Compound & Space group & Functional & Lowest optical phonon at the zone centre (negative if imaginary) [cm⁻¹] \\
\hline
ZrV$_{4}$N$_{5}$ & #139 & GFN1-xTB (tight binding) & -108.0 \\
ordered CuIn$_{0.5}$Al$_{0.5}$O$_{2}$ & #164 & DFT-r2SCAN & 52.73 \\